crystal & symmetry & case & method & remark & result & measured \\
\hline
Tc-Co-In compound TcCoIn & I4mm, No. 107 & (110) surface & r2SCAN meta-GGA & - & work function 4.47 eV & - \\
FeNi$_3$ (100)/rhombohedral Al$_2$O$_3$ (01-12) junction, coincidence cell 2 & - & - & r²SCAN+rVV10 & - & shortest distance across 1.98 Å; interface dipole 1.07 eV & - \\
manganese iron germanide (Mn$_3$FeGe$_2$) & Ibam, No. 72 & - & r2SCAN meta-GGA & - & shear modulus 30 GPa; Young's modulus 81 GPa & - \\
Hf (0001)/cubic CdS (111)A junction & - & - & r²SCAN+rVV10 & this method failed a lab check: work of separation & work of separation 3.04 J/m² & - \\
vertical MoSe$_2$/ZrSe$_2$ heterostructure of monolayers & - & - & r²SCAN+rVV10 & - & binding energy 15.6 meV/Å²; spacing 3.49 Å; interface dipole -0.0770 eV & - \\
Zn (0001)/AlAs (110) junction & - & - & r²SCAN+rVV10 & this method failed a lab check: work of separation & work of separation 0.594 J/m² & - \\
Rh (111) coating on Sc$_2$Si$_2$O$_7$ (111) & - & - & r²SCAN+rVV10 & this method failed a lab check: a work of adhesion's change between two substrates & work of separation 0.990 J/m²; work of adhesion (at most twice the metal's surface energy) 0.989 J/m²; contact angle 129 degrees & - \\
BN on BiOI & - & - & HSE06 with r²SCAN's spin-orbit shift & - & computed lower sheet's gap 2.01 eV; computed upper sheet's gap 5.65 eV & - \\
film of PtAl (100) on AgInS$_2$ (110) & - & - & r²SCAN+rVV10 with HSE06 band edges & this method failed a lab check: a barrier's change between two metals on one substrate & electron barrier 0.317 eV; hole barrier 1.14 eV & - \\
vertical SnS$_2$/WSeS heterostructure of monolayers & - & - & r²SCAN+rVV10 & - & binding energy 14.9 meV/Å²; spacing 3.37 Å; interface dipole -0.00563 eV & - \\
Pd (110)/TiAl (110) junction, coincidence cell 2 & - & - & r²SCAN+rVV10 & - & work of separation 4.50 J/m²; shortest distance across 2.30 Å; contact potential 0.695 eV & - \\
Fm-3m Mg2Si(111) on F-43m GaAs(110) & - & - & r²SCAN+rVV10 with HSE06 band edges & - & valence offset (film less substrate) 0.246 eV; conduction offset (film less substrate) -0.522 eV & - \\
Fm-3m LiF(100) on R-3m LiCoO2(10-14) & - & - & r²SCAN+rVV10 with HSE06 band edges & - & valence offset (film less substrate) -3.79 eV; conduction offset (film less substrate) 3.81 eV & the interface of LiF with LiCoO2: valence band offset = 4.5 eV (LiCoO2's edge is the higher, film) \\
YOF (0001)/PbS (111) junction & - & - & r²SCAN+rVV10 & - & work of separation 0.174 J/m²; shortest distance across 2.94 Å; interface dipole -0.0952 eV & - \\
Ga$_{0.875}$Al$_{0.125}$N/AlN heterojunction, strained to AlN (0001) & - & - & HSE06 + spin-orbit coupling & this method failed a lab check: barrier for holes & hole barrier from the first layer into the second 0.778 eV & - \\
PbZrO$_3$ (001)/Cu$_2$ZnSnSe$_4$ (100) heterojunction & - & - & r²SCAN+rVV10 with HSE06 band edges & - & valence offset (film less substrate) -0.934 eV; conduction offset (film less substrate) 1.84 eV & - \\
Ir(111) on CaO(001) (rock salt structure) & - & - & r²SCAN+rVV10 & this method failed a lab check: a work of adhesion's change between two substrates & work of separation 1.08 J/m²; work of adhesion (at most twice the metal's surface energy) 1.08 J/m²; contact angle 129 degrees & - \\
AlAs (110)/Ca$_3$WO$_6$ (001) junction, coincidence cell 4 & - & - & r²SCAN+rVV10 & - & work of separation 1.53 J/m²; shortest distance across 1.77 Å; interface dipole 2.40 eV & - \\
Sn (100)/ML InSe junction & - & - & r²SCAN+rVV10 & - & unrelaxed work of separation 0.316 J/m²; spacing 3.40 Å; work function of the contact 4.19 eV; change of vacuum level on adding the sheet 0.150 eV & - \\
Fm-3m Al(100) on Pa-3 ZnSe2(100) & - & - & r²SCAN+rVV10 & this method failed a lab check: work of separation & work of separation 1.61 J/m² & - \\
rocksalt YN & Fm-3m, No. 225 & - & r2SCAN meta-GGA & - & magnetic moment 0.00 μB/atom & - \\
Y-Rh-Cu compound Y$_3$Rh$_2$Cu & P-3m1, No. 164 & - & r2SCAN meta-GGA & - & volume 20.2 Å³/atom & - \\
P63/mmc Ti2GaC(0001) on P63/mmc Ti3Al(0001) & - & - & r²SCAN+rVV10 & - & work of separation 4.20 J/m²; shortest distance across 2.68 Å; contact potential 0.219 eV & - \\
KPrO$_2$ (10-14)/SrTiO$_3$ (110) junction & - & - & r²SCAN+rVV10 & - & work of separation 0.587 J/m²; shortest distance across 2.42 Å; interface dipole -0.888 eV & - \\
film of AlB2-type YSi$_2$ (10-11) on hexagonal MoS$_2$ (0001) & - & - & r²SCAN+rVV10 with HSE06 band edges & this method failed a lab check: a barrier's change between two metals on one substrate & electron barrier 0.337 eV; hole barrier 1.11 eV & - \\
vertical SnSe/HfNCl heterostructure of monolayers & - & - & r²SCAN+rVV10 with HSE06 band edges & - & electron barrier from the lower sheet into the upper 0.949 eV & - \\
hexagonal CdS (0001)B/rhombohedral Ga$_2$O$_3$ (0001) junction, coincidence cell 2 & - & - & r²SCAN+rVV10 & - & work of separation 1.00 J/m²; shortest distance across 2.18 Å; interface dipole -1.14 eV & - \\
Ga$_4$GeSb$_2$Se & I-42m, No. 121 & - & r²SCAN+rVV10 & - & magnetic moment 0.00 μB/atom & - \\
film of Ti (10-10) on Mg$_2$NF (001) & - & - & r²SCAN+rVV10 with HSE06 band edges & this method failed a lab check: a barrier's change between two metals on one substrate & electron barrier 0.777 eV; hole barrier 2.90 eV & - \\
CaCl$_2$ (010)/CuGaSe$_2$ (101) heterojunction & - & - & r²SCAN+rVV10 with HSE06 band edges & - & valence offset (film less substrate) -2.82 eV; conduction offset (film less substrate) 2.86 eV & - \\
P-6m2 WC(10-10) on P63mc BeO(11-20) & - & - & r²SCAN+rVV10 & this method failed a lab check: work of separation & work of separation 0.376 J/m² & - \\
YSe (100)/Ce$_2$N$_2$Se (01-11) junction & - & - & r²SCAN+rVV10 & this method failed a lab check: work of separation & work of separation 1.28 J/m² & - \\